{"compound": "Pb-doped GaAs (F-43m, 6.25% of Ga sites substituted, 1.4×10²¹ cm⁻³)", "system": "ordered neutral dopants, r2SCAN lattice parameters of the pristine host, site symmetry -43m", "method": "r²SCAN", "remark": "not checked against measurements", "mean Pb nearest-neighbour bond length [angstrom]": 2.725, "Pb displacement from the substitutional site [angstrom]": 0.00, "supercell magnetic moment per dopant atom [μB]": 0.68, "mean undoped-host bond length at the substitution site [angstrom]": 2.454}